{"formula": "reaction Ru(Me-amd)(CO)* → Ru(CO)* + Me-amd* on Ru(10-15) precovered with 11.8 O per nm²", "case": "1.35 nm² cell, Me-amd: N,N'-dimethylacetamidinate", "xc": "rev-vdW-DF2", "remark": "this method missed its lab check on clean surfaces' barriers; the layer rearranges into a higher form than its reference, and a lower one may exist; the saddle has no imaginary mode on a rigid slab; the search may have missed a lower arrangement of the layer; DFT didn't follow the whole path", "activation energy of the reverse reaction from the separately adsorbed products [eV]": 2.87}
{"formula": "zircon (O4SiZr)", "case": "Zr-site C", "xc": "HSE06", "remark": "the carriers may be the host's own; a charge may not be stable; a further charge may be stable", "highest stable charge state [e]": 4}